Calculated properties

[DFT-PBEsol] cubic NaCl (table salt) in Fm-3m, [111] tensile deformation with full transverse and shear relaxation: true tensile stress (at 1% tensile strain) = 0.32 GPa, true tensile stress (at 2.5% tensile strain) = 0.79 GPa, true tensile stress (at 5% tensile strain) = 1.64 GPa, true tensile stress (at 7.5% tensile strain) = 2.52 GPa, true tensile stress (at 10% tensile strain) = 3.40 GPa, true tensile stress (at 12.5% tensile strain) = 4.29 GPa
[HSE06 on r2SCAN geometries] amorphous In-Zn oxide (In:Zn = 2:1), Zn atom (bonded to 5 O; 2.85 Å from the defect) at interstitial H (charge -1; as H on metal; nearest metals Zn at 1.9 Å, In at 2.0 Å, Zn at 2.1 Å, Zn at 2.8 Å and In at 3.3 Å) (remark: such values missed their lab check; a learned potential made the glass; usually not the lowest form at this charge): quadrupole coupling C_Q of ⁶⁷Zn = -24.3 MHz
[DFT-r2SCAN] Co segregated to the coincidence interface between Cu(111) and Mo(110), most compressed Cu site substituted, 1.11 nm² of interface per solute atom, supercell of 10:8 surface unit cells, rotated 5.3°, strain on Mo 0.3% and -1.7% (remark: not checked against measurements; an idealized interface, with no sites tried inside the Mo): segregation energy from a substitutional site in bulk Cu (negative if bound) = -0.01 eV
[G₀W₀@r2SCAN + r2SCAN+rVV10 relaxation energies] GaAlSb2 in P-4m2, Bi on Ga's site, an ordered alloy (remark: spin-orbit coupling matters here, and is left out; not converged with the cell's size; not checked against measurements): transition level above valence band (+1/0) = 0.53 eV
[RPBE-D3//r2SCAN+rVV10] hexafluorobutadiene adsorbed on hydroxylated monoclinic HfO2(001), with 7.6 bridging OH per nm², molecular adsorbate, areal density 0.95 nm⁻² (remark: not checked against measurements; at best metastable, as a reacted form is lower in r2SCAN+rVV10): adsorption energy (negative if bound) = 0.05 eV
[DFT-HSE06] one C atom replacing Si in the vicinity of the SiO2/4H-SiC(11-20) interface, 0.6 Å into the amorphous SiO2 from interface 2, at a site bonded to 1 C + 3 O, Fermi level at the VBM of 4H-SiC, against graphite and Si (remark: one site in one model; not checked against measurements): formation energy (charge +2) = 4.64 eV, formation energy (charge +1) = 5.21 eV, formation energy (charge 0) = 5.44 eV
[r2SCAN+rVV10] α-quartz SiO2(0001) surface with 9.7 geminal OH groups per nm², etch step (*O)SiF3 + ClF3(g) → *OClF2 + SiF4(g) (ClF3 breaking the last Si-O back bond; once the site has reacted with 1 HF), in-plane cell area of 1.44 nm²: highest occupied level of the slab (before the step, relative to vacuum) = -8.18 eV, lowest unoccupied level of the slab (before the step, relative to vacuum) = -1.93 eV, highest occupied level of the slab (after the step, with any gaseous product gone, relative to vacuum) = -8.27 eV, lowest unoccupied level of the slab (after the step, with any gaseous product gone, relative to vacuum) = -5.14 eV
[ωB97M-V/SMD//B3LYP-D4] aqueous cleavage of the Si-O bond of SiF-O at a bridgehead of the cage Si(OSiH2O)3SiH (a cluster model of SiO2) by F⁻, 3 additional explicit water molecules, 1 M etchant, associative mechanism (remark: this method missed its lab check; the change with temperature is unreliable): Gibbs energy barrier at 80 °C (largest rise from the reactants or any minimum reached first) = 60.5 kJ/mol, log10 of the Eyring rate per bond in s⁻¹ (80 °C, 1 mol/L of etchant) = 3.9
[DD-r2SCAN] A-type lanthana, Ni atom occupying a La lattice site, net spin moment: 3 μB for charge 0, 2 μB for charge -1 (remark: the host also self-traps holes; from an extrapolated curve; such barriers missed their lab check, and real ones can be far lower): classical capture barrier from the configuration-coordinate curves (hole capture at charge -1) = 0.08 eV
[LAK on r2SCAN geometries] amorphous In-Ga-Zn oxide (In:Ga:Zn = 1:3:2), Zn atom (bonded to 4 O; 3.76 Å from the defect) at an O vacancy (charge +2; the missing O was bonded to 2 Ga and 1 Zn; nearest metals Ga at 2.0 Å, Zn at 2.2 Å, Ga at 2.2 Å, Ga at 2.9 Å and Ga at 2.9 Å) (remark: such values missed their lab check; a learned potential made the glass; the sign means little, as η is near 1): quadrupole coupling C_Q of ⁶⁷Zn = -28.1 MHz
[DFT-HSE06] interstitial H near the interface of monoclinic ZrO2(001) on amorphous SiO2, 0.1 Å into the amorphous SiO2 from interface 1, bonded to 1 O at charge +1, bonded to 1 Si + 1 Zr at charge -1 (remark: one site in one model; this method missed its lab check; includes rebonding): mass-weighted displacement ΔQ between the charge states (+1/-1) = 6.2 amu^½ Å
[r2SCAN+rVV10] bare Al(111), band of the Hf-N stretch of N bonded to two C and Hf (mixed with the rock of CH3 bonded to N; 2 modes per cell) at the reacting site after the step Hf(NMe2)4 → Hf(NMe2)3* + NMe2*, 1.1 nm² cell (remark: not checked against measurements; the product may have lower forms): infrared intensity (per cell, field normal to the surface) = 6.3 km/mol